Mg₂LaCdP₃ in P6₃/mmc, no. 194
functional: HSE06
elastic Debye temperature: 355.2 K

AgAcPH in P4/nmm, no. 129, +1.2% shear strain between [100] and [001]
functional: SevenNet-0 (machine-learned potential)
lowest optical phonon at the zone centre (negative if imaginary): 56.31 cm⁻¹

ordered CdS₀.₄Se₀.₆ in Imm2, no. 44
functional: TPSSh
calculated smallest direct gap: 1.504 eV

SnGe₃S₂Se₂ in R3m, no. 160, at 1.5 GPa
functional: PBEsol
lowest optical phonon at the zone centre (negative if imaginary): 50.70 cm⁻¹

Ba2MgCdZn2Se6 in C2/m, +0.8% biaxial strain in the (010) plane
functional: PBEsol
static permittivity: 16.3

YScIn2N4 in P4mm
functional: HISS
elastic Debye temperature: 610.6 K

La₂ZrN₃ in P3̄m1, no. 164
functional: PBEsol
volume: 15.4 Å³/atom

YSeCl in Pmmn, no. 59
functional: LDA
highest zone-centre vibration of the computed cell: 267.5 cm⁻¹